Calculated properties

Task: estimate the r²SCAN+D4 result for neutral Cu in an interstitial position (Cu$_{\mathrm{i}}$) in ordered In$_{0.2}$Ga$_{0.8}$As$_{0.2}$Sb$_{0.8}$ in Cm, #8 (30-site supercell, all Δμ = 0 relative to the elemental phases) (remark: doubtful: it includes the strain energy of another functional's geometry).
Answer: formation energy 1.5 eV

Task: estimate the HSE result for neutral O in an interstitial position (O$_{\mathrm{i}}$) in VPt$_6$Pd in P4/mmm, #123 (32-site supercell, all Δμ = 0 relative to the elemental phases) (remark: doubtful: it includes the strain energy of another functional's geometry).
Answer: formation energy 3.4 eV